formula & space group & system & functional & remark & result \\
\hline
NbTaCN & P321 & 1:1 superlattice & DFT-LDA & - & density of electronic states g(E) within roughly 0.4 eV on either side of the Fermi level 0.388 states/eV per atom \\
ZnCdSeTe & P-4m2 & 4 + 4 superlattice & PBE+D3(BJ) & doubtful: the cell isn't fully relaxed & V/N 28.6 Å³/atom \\
Bi2MnTe4 & - & 2D sheet & r2SCAN+rVV10 & - & maximum site-projected spin moment 4.333 μB \\
NiCuPt4Fe2 & Pmma & 2:2 superlattice & DFT (PBE) & - & average distance d_avg from Cu to the 12 nearest atoms 2.710 Å \\
SnZrS2Se2 & P3m1 & - & rev-vdW-DF2 & - & electron effective mass 0.49 m0 \\
CaCl2 (calcium dichloride) & - & 2D sheet, 2L, θ = 0°, Cl aligned over a deeper Cl atom & PBEsol+D3(BJ) & - & interlayer binding energy Eb of the two sheets 0.250 J m-2 \\
ordered AlAs0.5P0.5 & P3m1 & 4:4 superlattice & DFT (PBEsol) & - & direction-averaged hole mass mh (harmonic mean) 0.374 m0 \\
PdPtSi & I-4m2 & - & rSCAN & - & formation enthalpy -0.69 eV atom⁻¹ \\
SbNbCS & Imm2 & - & AM05 & - & density of electronic states g(E) within roughly 0.4 eV on either side of the Fermi level 0.375 states/eV per atom \\
PtPdTi2GeSi & P-4m2 & 2:2 superlattice & DFT (PBE) & - & direction-averaged hole mass mh (harmonic mean) 0.798 m0 \\
LaGdGe2Sn2 & Pmm2 & 2 + 2 superlattice & DFT (PBE) & doubtful & density of electronic states g(E) within roughly 0.4 eV on either side of the Fermi level 0.880 states/eV per atom; degree of spin polarisation around EF -46.54 % \\
LuSbN2F2 & P-4m2 & - & DFT (PBE) & - & lattice constant a 3.669 Å; lattice parameter c 5.755 Å; mass density 7.777 g/cm3; average distance from each atom to its closest neighbor 2.108 Å; average distance d_avg from N to the 2 nearest atoms 2.135 Å \\